unsupported 6-cation-layer Hf0.5Zr0.5O2 (-111) slab cleaved from the monoclinic P21/c phase, Hf and Zr in alternate planes, bare, doped with 1 La for Hf and 1 F for O per 44 Å² cell, dopants in the second cation layer by one-shot HSE06 on r2SCAN+rVV10 orbitals and geometries (remark: not checked against measurements) => solution energy of La taking up hexagonal La2O3 and HF and giving off monoclinic HfO2 and H2O 0.212 eV per La
unsupported 6-cation-layer ZrO2 (-111) slab cleaved from the monoclinic P21/c phase, with 2 H2O taken up on each face, doped with 1 La for Zr and 1 interstitial H per 44 Å² cell, dopants in the second cation layer by PBEsol on r2SCAN+rVV10 geometries (remark: not checked against measurements) => doping reaction energy (reactants: H2O and hexagonal La2O3, by-product: monoclinic ZrO2) 0.529 eV per La